Formula & Case & Functional & Remark & Isotropic ¹⁴N hfcc [MHz] & Dipolar hyperfine coupling T of ¹⁴N (A∥ = A_iso + 2T) [MHz] \\
\hline
wurtzite aluminum nitride & Be substitutional on Al (BeAl), charge 0, spin 1/2, about C3v symmetry, nucleus: N with 3 Al at 1.88 to 1.89 Å, with the most spin & r²SCAN on HSE06 geometries & in a test radical the isotropic part was over 25% off the all-electron value & 43.2 & 34.3 \\